Task: estimate the r2SCAN result for Ca2Zn2Ge3 (Cmcm).
Answer: interband imaginary permittivity ε″ at 0.5 eV 39, interband imaginary permittivity ε″ at 0.75 eV 20, interband imaginary permittivity ε″ at 1 eV 18, interband imaginary permittivity ε″ at 1.25 eV 19, interband imaginary permittivity ε″ at 1.5 eV 19 and interband imaginary permittivity ε″ at 2 eV 19

Q: What does r2SCAN give for Y4InCBi (Cmcm)?
A: The interband imaginary permittivity ε″ at 0.5 eV is 27, the interband imaginary permittivity ε″ at 0.75 eV is 26, the interband imaginary permittivity ε″ at 1 eV is 20, the interband imaginary permittivity ε″ at 1.25 eV is 20, the interband imaginary permittivity ε″ at 1.5 eV is 20 and the interband imaginary permittivity ε″ at 2 eV is 14.

Task: estimate the r2SCAN result for CaY3Ag4 (P4/mmm).
Answer: interband imaginary permittivity ε″ at 0.5 eV 86, interband imaginary permittivity ε″ at 0.75 eV 47, interband imaginary permittivity ε″ at 1 eV 18, interband imaginary permittivity ε″ at 1.25 eV 8.7, interband imaginary permittivity ε″ at 1.5 eV 6.7 and interband imaginary permittivity ε″ at 2 eV 4.7

Q: What does r2SCAN give for Sr2Pd3Zn6 (P-62m)?
A: The interband imaginary permittivity ε″ at 0.5 eV is 92, the interband imaginary permittivity ε″ at 0.75 eV is 46, the interband imaginary permittivity ε″ at 1 eV is 26, the interband imaginary permittivity ε″ at 1.25 eV is 31, the interband imaginary permittivity ε″ at 1.5 eV is 23 and the interband imaginary permittivity ε″ at 2 eV is 14.

Q: What does r2SCAN give for BaCu2Ge2 (P4/nmm)?
A: The interband imaginary permittivity ε″ at 0.5 eV is 44, the interband imaginary permittivity ε″ at 0.75 eV is 25, the interband imaginary permittivity ε″ at 1 eV is 21, the interband imaginary permittivity ε″ at 1.25 eV is 20, the interband imaginary permittivity ε″ at 1.5 eV is 17 and the interband imaginary permittivity ε″ at 2 eV is 8.7.

Task: estimate the r2SCAN result for NbRhIrPt (Pmmm).
Answer: interband imaginary permittivity ε″ at 3 eV 38 and interband imaginary permittivity ε″ at 5 eV 8.8

Q: What does r2SCAN give for NbMoCo6 (P-6m2)?
A: The interband imaginary permittivity ε″ at 0.5 eV is 49, the interband imaginary permittivity ε″ at 0.75 eV is 39, the interband imaginary permittivity ε″ at 1 eV is 42, the interband imaginary permittivity ε″ at 1.25 eV is 50, the interband imaginary permittivity ε″ at 1.5 eV is 55 and the interband imaginary permittivity ε″ at 2 eV is 50.

Task: estimate the r2SCAN result for MgZrCoPt (F-43m).
Answer: interband imaginary permittivity ε″ at 0.5 eV 62, interband imaginary permittivity ε″ at 0.75 eV 20, interband imaginary permittivity ε″ at 1 eV 13, interband imaginary permittivity ε″ at 1.25 eV 13, interband imaginary permittivity ε″ at 1.5 eV 18 and interband imaginary permittivity ε″ at 2 eV 20

Task: estimate the r2SCAN result for Ba3SrAu4 (Im-3m).
Answer: interband imaginary permittivity ε″ at 0.5 eV 22, interband imaginary permittivity ε″ at 0.75 eV 7.0, interband imaginary permittivity ε″ at 1 eV 6.2, interband imaginary permittivity ε″ at 1.25 eV 5.9, interband imaginary permittivity ε″ at 1.5 eV 6.7 and interband imaginary permittivity ε″ at 2 eV 6.2

Task: estimate the r2SCAN result for MgTa2Ru3 (P4/mmm).
Answer: interband imaginary permittivity ε″ at 0.5 eV 37, interband imaginary permittivity ε″ at 0.75 eV 27, interband imaginary permittivity ε″ at 1 eV 27, interband imaginary permittivity ε″ at 1.25 eV 26, interband imaginary permittivity ε″ at 1.5 eV 24 and interband imaginary permittivity ε″ at 2 eV 26

Q: What does r2SCAN give for Sc2Cu2Zn (Immm)?
A: The interband imaginary permittivity ε″ at 0.5 eV is 67, the interband imaginary permittivity ε″ at 0.75 eV is 71, the interband imaginary permittivity ε″ at 1 eV is 47, the interband imaginary permittivity ε″ at 1.25 eV is 30, the interband imaginary permittivity ε″ at 1.5 eV is 21 and the interband imaginary permittivity ε″ at 2 eV is 12.

Task: estimate the r2SCAN result for Hf3ZrCu2 (P4mm).
Answer: interband imaginary permittivity ε″ at 0.5 eV 65, interband imaginary permittivity ε″ at 0.75 eV 45, interband imaginary permittivity ε″ at 1 eV 38, interband imaginary permittivity ε″ at 1.25 eV 31, interband imaginary permittivity ε″ at 1.5 eV 27 and interband imaginary permittivity ε″ at 2 eV 19